Calculated properties

TlCrF6 [R-3, No. 148] / TASK / magnetization M: 0.38 μ_B/atom
Sc4CoCu3 [P4/mmm, No. 123] / r2SCAN+rVV10 / magnetization M: 0.07 μ_B/atom